Computed values

crystal & space group & system & functional & remark & result \\
\hline
Zr4NbN5 & R-3m & neutral C interstitial, 30-atom cell, from the pure elements & WC & doubtful: it includes the strain energy of another functional's geometry & defect formation enthalpy ΔH_f 4.13 eV \\
Rb2PdF3Cl (110) surface & Amm2 & 3.5 Å slab & HISS & - & EA 1.68 eV \\